Crystal & Symmetry & System & Theory & Remark & Result \\
\hline
LiCl$_{2}$ & P$\bar{1}$ & neutral Cl antisite on the Li site, 24-atom cell, Li-rich & r2SCAN & doubtful: it includes the strain energy of another functional's geometry & defect formation energy 6.88 eV \\
CsHS2O7 & P-1 & P substituting for O (site 7 of 7), 1 in 28 & N12-SX & doubtful & computed widest gap near the Fermi level 2.834 eV \\